Task: estimate the optB88-vdW result for Ge4SnSiN8 (space group #6) (remark: doubtful: it includes the strain energy of another functional's geometry).
Answer: energy of mixing from Ge2SiN4 and Ge2SnN4 in the Pm structure 32.31 meV/atom